r2SCAN run on Pd2Au2Zn5 (P-1) finished: mean Bader charge (Pd) = -0.45 e, mean Bader charge (Au) = -0.61 e, mean Bader charge (Zn) = 0.42 e
r²SCAN+U run on PrCrO4 (I41/amd, No. 141) finished: mean Bader charge (Pr) = 2.31 e, mean Bader charge (Cr) = 2.12 e, mean Bader charge (O) = -1.11 e
r2SCAN run on Sr2TiO(AsO4)2 (Cc, No. 9) finished: mean Bader charge (Sr) = 1.70 e, mean Bader charge (Ti) = 2.36 e, mean Bader charge (As) = 2.82 e, mean Bader charge (O) = -1.27 e
r2SCAN run on LiAcAgGe2 (I-4m2, No. 119) finished: mean Bader charge (Li) = 0.85 e, mean Bader charge (Ac) = 1.69 e, mean Bader charge (Ag) = -0.49 e, mean Bader charge (Ge) = -1.03 e
r²SCAN+rVV10 run on 2H-SnS2 (P-3m1) finished: mean Bader charge (Sn) = 1.69 e, mean Bader charge (S) = -0.84 e
r²SCAN+U run on Cs2Sr2PuO6 (C2/m, No. 12) finished: mean Bader charge (Cs) = 0.83 e, mean Bader charge (Sr) = 1.59 e, mean Bader charge (Pu) = 2.60 e, mean Bader charge (O) = -1.24 e
r²SCAN+U run on Rb3CePu2O9 (Cm, No. 8) finished: mean Bader charge (Rb) = 0.85 e, mean Bader charge (Ce) = 2.37 e, mean Bader charge (Pu) = 2.62 e, mean Bader charge (O) = -1.13 e
r2SCAN run on Ba2Ir2Ga (C2/c, No. 15) finished: mean Bader charge (Ba) = 1.16 e, mean Bader charge (Ir) = -1.24 e, mean Bader charge (Ga) = 0.17 e
r2SCAN run on CaZrNi2 (P4/mmm, No. 123) finished: mean Bader charge (Ca) = 1.27 e, mean Bader charge (Zr) = 1.41 e, mean Bader charge (Ni) = -1.34 e
r²SCAN+rVV10 run on C8H4F3NO3 (Pnma, No. 62) finished: mean Bader charge (C) = 0.40 e, mean Bader charge (H) = 0.14 e, mean Bader charge (O) = -0.70 e, mean Bader charge (N) = 0.38 e, mean Bader charge (F) = -0.67 e
r2SCAN run on CmMnSbO (P4/nmm, No. 129) finished: mean Bader charge (Cm) = 1.96 e, mean Bader charge (Mn) = 0.61 e, mean Bader charge (Sb) = -1.23 e, mean Bader charge (O) = -1.35 e
r²SCAN+U+rVV10 run on Cu5MnBr12 (C2/m, No. 12) finished: mean Bader charge (Cu) = 0.81 e, mean Bader charge (Mn) = 1.34 e, mean Bader charge (Br) = -0.45 e
r2SCAN run on LiEr2(SO4)2F3 (Pbcn, No. 60) finished: mean Bader charge (Li) = 0.93 e, mean Bader charge (Er) = 2.38 e, mean Bader charge (S) = 4.13 e, mean Bader charge (O) = -1.44 e, mean Bader charge (F) = -0.82 e
r²SCAN+rVV10 run on ordered Mg0.5Hg0.25Cd0.25Se (I-42m, No. 121) finished: mean Bader charge (Mg) = 1.65 e, mean Bader charge (Hg) = 0.44 e, mean Bader charge (Cd) = 0.81 e, mean Bader charge (Se) = -1.14 e
r²SCAN+rVV10 run on InAlSe3 (P61, No. 169) finished: mean Bader charge (In) = 1.20 e, mean Bader charge (Al) = 2.22 e, mean Bader charge (Se) = -1.14 e
r2SCAN run on CaMg4Zn2 (P42/mnm, No. 136) finished: mean Bader charge (Ca) = 1.38 e, mean Bader charge (Mg) = 1.13 e, mean Bader charge (Zn) = -2.86 e
r2SCAN run on BaIrIn3 (I4mm, No. 107) finished: mean Bader charge (Ba) = 1.27 e, mean Bader charge (Ir) = -1.35 e, mean Bader charge (In) = 0.03 e
r2SCAN run on Sr4RhAg3 (Pmm2) finished: mean Bader charge (Sr) = 1.28 e, mean Bader charge (Rh) = -1.61 e, mean Bader charge (Ag) = -1.17 e
r2SCAN run on CsEr2Cu3S5 (Cmcm) finished: mean Bader charge (Cs) = 0.79 e, mean Bader charge (Er) = 1.93 e, mean Bader charge (Cu) = 0.46 e, mean Bader charge (S) = -1.21 e
r²SCAN+rVV10 run on SiOCl2 (P-1) finished: mean Bader charge (Si) = 3.22 e, mean Bader charge (O) = -1.68 e, mean Bader charge (Cl) = -0.77 e
r2SCAN run on AgIrCl2F4 (C2/m) finished: mean Bader charge (Ag) = 0.88 e, mean Bader charge (Ir) = 2.07 e, mean Bader charge (Cl) = -0.30 e, mean Bader charge (F) = -0.59 e
r²SCAN+rVV10 run on BaCuAgSb2 (P4/nmm, No. 129) finished: mean Bader charge (Ba) = 1.28 e, mean Bader charge (Cu) = -0.13 e, mean Bader charge (Ag) = -0.16 e, mean Bader charge (Sb) = -0.49 e
r2SCAN run on Ba4AgTi3O12 (Im-3m, No. 229) finished: mean Bader charge (Ag) = 1.35 e, mean Bader charge (Ba) = 1.59 e, mean Bader charge (Ti) = 2.30 e, mean Bader charge (O) = -1.22 e
r2SCAN run on ZrRh5Ga4 (P4/mmm, No. 123) finished: mean Bader charge (Zr) = 1.50 e, mean Bader charge (Rh) = -0.82 e, mean Bader charge (Ga) = 0.65 e
r2SCAN run on FePt3 (C2/m, No. 12) finished: mean Bader charge (Fe) = 0.90 e, mean Bader charge (Pt) = -0.30 e
r2SCAN run on Ti5CrSb2 (I4/mcm) finished: mean Bader charge (Ti) = 0.98 e, mean Bader charge (Cr) = -1.46 e, mean Bader charge (Sb) = -1.71 e
r2SCAN run on Y8P3S4 (C2/m, No. 12) finished: mean Bader charge (Y) = 1.62 e, mean Bader charge (P) = -2.10 e, mean Bader charge (S) = -1.67 e
r2SCAN run on BiOTeSe2 (P4/nmm) finished: mean Bader charge (Bi) = 1.77 e, mean Bader charge (O) = -1.23 e, mean Bader charge (Te) = 0.60 e, mean Bader charge (Se) = -0.57 e
r2SCAN run on DyPtIn (P-62m, No. 189) finished: mean Bader charge (Dy) = 1.63 e, mean Bader charge (Pt) = -1.75 e, mean Bader charge (In) = 0.11 e
r²SCAN+rVV10 run on LiSrYSe3 (C2/m) finished: mean Bader charge (Li) = 0.89 e, mean Bader charge (Sr) = 1.52 e, mean Bader charge (Y) = 1.96 e, mean Bader charge (Se) = -1.46 e
r2SCAN run on LaMgN3 (P-1, No. 2) finished: mean Bader charge (La) = 1.80 e, mean Bader charge (Mg) = 1.68 e, mean Bader charge (N) = -1.16 e
r²SCAN+rVV10 run on Sr3In2O5Br2 (I4/mmm) finished: mean Bader charge (Sr) = 1.61 e, mean Bader charge (In) = 1.91 e, mean Bader charge (O) = -1.41 e, mean Bader charge (Br) = -0.78 e